First-principles data

According to r²SCAN, PdAu₅Zn₈ in I4̄, tetragonal has an E_form of -0.19 eV atom⁻¹.
At the r²SCAN level, ScFe₂Ge₂ in I4/mmm, tetragonal shows an E_form of -0.39 eV atom⁻¹.
According to r²SCAN, Pd₈Pt₂Zn in C2/m, monoclinic has an E_form of -0.15 eV atom⁻¹.
At the r²SCAN level, Na₂AgScF₆ in R3, rhombohedral shows an E_form of -3.13 eV atom⁻¹.
According to r²SCAN, ScMgZn in P-62m has an E_form of -0.24 eV atom⁻¹.
At the r²SCAN level, Ba₂Cu in C2/m, monoclinic shows an E_form of 0.03 eV atom⁻¹.
According to r²SCAN, TiTaW₃ in Cm, monoclinic has an E_form of -0.06 eV atom⁻¹.
At the r²SCAN level, potassium chlorosulfate (KSO₃Cl) in P3̄m1, trigonal shows an E_form of -1.61 eV atom⁻¹.
According to r²SCAN, La₂Fe₂Al₂C in C2/m, monoclinic has an E_form of -0.22 eV atom⁻¹.
According to r²SCAN, MgCoSb in P4/nmm, tetragonal has an E_form of -0.21 eV atom⁻¹.
According to r²SCAN, Sr2Ga3Al4Si in P-4m2 has an E_form of -0.36 eV atom⁻¹.
According to r²SCAN+rVV10, Fr₃InS₃ in C2/m, monoclinic has an E_form of -1.26 eV atom⁻¹.
At the r²SCAN level, Mg₂TaAl₅ in I4/mmm, tetragonal shows an E_form of -0.10 eV atom⁻¹.
At the r²SCAN level, klebelsbergite (Sb₄O₄(SO₄)(OH)₂) shows an E_form of -1.37 eV atom⁻¹.
At the r²SCAN+rVV10 level, Cs₃PrAc₂Se₆ in C2/m, monoclinic shows an E_form of -2.07 eV atom⁻¹.
At the r²SCAN level, BaIr₂Ga₅ in Immm, orthorhombic shows an E_form of -0.56 eV atom⁻¹.
According to r²SCAN, HfNb4S8 in P63/mmc has an E_form of -1.46 eV atom⁻¹.
According to r²SCAN, AgGeSbO5 in C2/c has an E_form of -1.38 eV atom⁻¹.
At the r²SCAN+rVV10 level, VTeSe in P1̄, triclinic shows an E_form of -0.64 eV atom⁻¹.
According to r²SCAN, Zr₈Co₃Zn in C222, orthorhombic has an E_form of -0.15 eV atom⁻¹.
At the r²SCAN+U level, Co₂Pt₂O₇ in Fd3̄m, cubic shows an E_form of -0.85 eV atom⁻¹.
According to r²SCAN+U, CuRh₂O₆ in P4₂/mnm, tetragonal has an E_form of -0.80 eV atom⁻¹.
At the r²SCAN level, Fe₃Rh₄ in I4/mmm, tetragonal shows an E_form of -0.10 eV atom⁻¹.
According to r²SCAN+U, NaPu2Br6 in R3 has an E_form of -1.92 eV atom⁻¹.